PdRuSi2Te2 (P21/c), (100)-oriented surface, slab: large
functional: the study of adsorption in HSE06+D4 (starting from r2SCAN+rVV10's structures)
adsorption energy E_ads of CO calculated using HSE06 with the D4 dispersion correction: -0.69 eV

BiScS3 (Fddd)
functional: r2SCAN+rVV10
atomic volume: 25.1 Å³/atom

NbGaGe (Fdd2)
functional: DFT (r2SCAN)
shear elastic modulus: 102 GPa
Young modulus: 249 GPa

Be5CN2 (I-4m2)
functional: DFT (r2SCAN)
shear elastic modulus: 168 GPa
Young modulus: 393 GPa

LiInO2 (R-3m)
functional: DD-RSH-CAM with spin-orbit coupling
calculated DD-RSH-CAM minimum direct gap minus fundamental gap: 0.10 eV

CsRbTa4O10F2 (I-4m2)
functional: DFT (r2SCAN)
E_f: -3.12 eV/atom

Sc16Ge11Te (P-4)
functional: DFT (r2SCAN)
remark: the magnetic order is undecided
magnetization M: 0.07 μ_B/atom

AgTaO3 (silver tantalate) (R-3c), neutral vacant O site
functional: DFT (r2SCAN)
change in net spin moment caused by a single vacancy: 0.00 Bohr magnetons